With r²SCAN, we obtain for SrIrIn in Pnma a mean Bader basin volume V_Bader of Sr of 18.6 Å^3, a mean Bader basin volume V_Bader of Ir of 31.0 Å^3 and a mean Bader basin volume V_Bader of In of 21.8 Å^3. With r²SCAN, we obtain for Li6TlIrO6 in R-3m a bulk elastic modulus of 103 GPa.